Simulation summary

| crystal | symmetry | system | theory | result |
|---|---|---|---|---|
| tetragonal Ba5Pd2Sb | I4/mcm | - | r²SCAN | free-carrier plasma frequency 1.71 eV; Fermi-surface rms average of vF 2.35 ×10⁵ m/s; figure of merit ρ0λ 42.5 ×10⁻¹⁶ Ω m²; minimum unscreened plasma frequency 1.31 eV; largest intraband plasma frequency 1.88 eV; ρ × λ (best axis) 35.4 ×10⁻¹⁶ Ω m² |
| orthorhombic Ba3AgGa2 | Cmmm | - | r²SCAN | Vzz at the Ag nucleus -2.18 ×10²¹ V/m²; (Vxx − Vyy)/Vzz at the Ag site 0.85; Vzz at the Ga nucleus -1.32 ×10²¹ V/m²; (Vxx − Vyy)/Vzz at the Ga site 0.48; absolute value of the nuclear quadrupole coupling constant of gallium 5.46 MHz; highest nuclear quadrupole resonance frequency of gallium 2.83 MHz |
| monoclinic Rb2Ce2NpS6 | C2/m | - | r²SCAN+rVV10 shifted to the HSE06 gap | n(589 nm, E ⊥ ab) 1.96; n (E ∥ a, λ = 589 nm) 2.49; b-axis refractive index at 589 nm 2.49 |
| CaZn4Sn3 | P4/mmm | 119Sn Mössbauer spectrum | r²SCAN | mean isomer shift δ with respect to CaSnO3 or SnO2 1.88 mm/s |